Ti5VN6 (C2/m, no. 12), (100)-oriented surface, film thickness 12.6 Å
functional: r2SCAN
nearest-neighbor distance averaged over all atoms: 2.053 angstrom
film thickness (nucleus to nucleus): 10.71 angstrom
closest atom–atom distance: 1.960 angstrom

GeSSe (P2/m, no. 10), two-dimensional (2D) nanosheet, layer count 1
functional: PBE+D3(BJ)
nearest-neighbor distance averaged over all atoms: 2.472 angstrom
thickness d from the bottommost to the topmost atom: 3.096 angstrom
lattice parameter a: 3.498 angstrom
unit cell dimension b: 6.067 angstrom

Sr2Pt2Cd (Immm, no. 71), (100)-oriented surface, film thickness 9.1 Å
functional: PBEsol
nearest-neighbor distance averaged over all atoms: 2.789 angstrom
film thickness (nucleus to nucleus): 7.072 angstrom
closest atom–atom distance: 2.594 angstrom

α-CdSO4, (100)-oriented surface, film thickness 13.0 Å
functional: PBEsol
nearest-neighbor distance averaged over all atoms: 1.609 angstrom
film thickness (nucleus to nucleus): 12.14 angstrom
closest atom–atom distance: 1.472 angstrom